DFT results

Q: What does binary-encounter-Bethe (BEB) theory on Hartree-Fock orbitals with an ωB97M-V threshold give for gaseous Ti(NMe2)(OH)3 (name: (dimethylamido)trihydroxotitanium) (remark: not checked against measurements; Hartree-Fock's electronic state may differ from DFT's)?
A: The total electron ionization (EI) cross-section maximum is 16.0 Å² and the position of the maximum in the electron ionisation cross-section is 86 eV.